{"compound": "ordered Ga0.2Al0.8As", "space_group": "#119", "method": "PET-OMAD-S (machine-learned potential)", "remark": "without LO-TO splitting", "highest optical phonon frequency at Γ [1/cm]": 385}